Calculations on a neutral Ge atom on Ga's site in clean (2×2)-reconstructed GaAs(111)A surface (in-plane supercell area 1.66 nm²) with rev-vdW-DF2//r2SCAN+rVV10 (remark: r2SCAN+rVV10 missed its lab check) yield a surface segregation energy from the fifth atomic layer (negative if favorable) of -0.35 eV and a segregation energy, E(atomic layer 3) − E(atomic layer 5) of -0.16 eV.